DFT results

YScZn2 (space group P4/mmm) by r2SCAN => atomic volume 20.6 Å3/atom
CaCo$_2$ (space group #227) by r2SCAN => local magnetic moment on Ca -0.22 Bohr magnetons, local magnetic moment on Co 1.81 Bohr magnetons